monoclinic copper oxoselenite, 300 K by r2SCAN → frequency below which heat is carried (50%) 43 cm-1, frequency below which heat is carried (90%) 157 cm-1